Computed values

With HSE06, we obtain for a Ge-on-C substitution (Ge_C) (next to 6 Zr) in ordered Hf1.5Zr1.5CN2 (space group P3m1, no. 156) (1 in every 6 substituted) a density of states within about 0.4 eV of the Fermi level of 0.233 states/eV per atom.
With r²SCAN+SOC, we obtain for a neutral Si vacancy (site 2 of 5) in SnSi5C4Ge2 (space group Pm) (24-atom cell) (remark: doubtful) a density of states within about 0.4 eV of the Fermi level of 0.123 states/eV per atom.
Calculations on IrSr6Ba8 (space group R-3, no. 148) with PBEsol yield a density of states within about 0.4 eV of the Fermi level of 1.278 states/eV per atom, a shear modulus (Hill average) of 6.67 GPa, a Young's modulus (Hill average) of 16.66 GPa, an elastic constant C11 of 23.55 GPa, an elastic constant C12 of 6.30 GPa and an elastic constant C13 of 3.63 GPa.
Calculations on a neutral Ag vacancy in AuAg4In7 (space group Amm2) (24-atom cell) with rev-vdW-DF2 yield a density of states within about 0.4 eV of the Fermi level of 0.393 states/eV per atom.
Calculations on Al2Co3Ti (space group P4/mmm, no. 123) with BEEF-vdW yield a density of states within about 0.4 eV of the Fermi level of 0.607 states/eV per atom, a spin polarisation near the Fermi level of 26.88 % and a largest spin moment on one atom of 0.475 μB.
With PBEsol, we obtain for a K-on-Ba substitution (K_Ba) in NbCu2NdBa2O8 (space group P4/mmm, no. 123) (1 in every 4 substituted) a density of states within about 0.4 eV of the Fermi level of 0.558 states/eV per atom and a largest spin moment on one atom of 2.603 μB.
With PBEsol, we obtain for Fe substituting for Co in La5Co2Sn (space group Fmmm) (1 in 8) a density of states within about 0.4 eV of the Fermi level of 1.010 states/eV per atom.
With AM05, we obtain for L12 MnNi3 (space group Pm-3m) a density of states within about 0.4 eV of the Fermi level of 1.212 states/eV per atom, a spin polarisation near the Fermi level of 26.10 % and a largest spin moment on one atom of 2.961 μB. Experimentally, it has an ordered moment of 3.15 μB (for Mn, atomically ordered alloy, approximate value).